| crystal | symmetry | method | remark | mean atomic volume [A^3/atom] |
|---|---|---|---|---|
| InGa3AlP3As2 | C222 | DFT-PBEsol | doubtful: it relaxed to a cell whose proportions differ from the given one's by over 8% | 22 |
| ordered Sn1.5Si3.5C | Cm | PET-OMat-S (machine-learned potential) | - | 19 |
| Fe6Mn2Co | R-3 | DFT-r2SCAN | doubtful: the cell isn't fully relaxed | 11 |
| Sc8BiSbTe6 | Immm | SevenNet-l3i5 (machine-learned potential) | - | 26 |
| Au6Sn2Bi3Sb | Amm2 | PET-OMAD-S (machine-learned potential) | - | 24 |
| CaPtPdGe2 | I-4m2 | MACE-MPA-0 (machine-learned potential) | - | 19 |
| BaSrTlInI6 | R3 | DFT-PBEsol | - | 47 |
| TlCoCl3 | P6_3/mmc | PET-OMat-S (machine-learned potential) | - | 25 |
| Pb2SnHgTe4 | P2/m | DFT-PBEsol | - | 31 |
| Nb4Co6SiGe | P-6m2 | PET-OMat-S (machine-learned potential) | - | 13 |
| Cu2ZrS3 | C2/m | DFT-r2SCAN | - | 19 |
| Ti5CuNi2 | I4/mmm | mBEEF | - | 14 |
| KAlSTe | I212121 | DFT-PBEsol | - | 30 |
| YInV2O8 | I-4m2 | r2SCAN+D3(BJ)-ATM | - | 13 |
| Nb4Mo3Ir | Pmmm | DFT-PBEsol | - | 16 |
| Hf2ZrNbN4 | P-6m2 | DFT-PBEsol | - | 11 |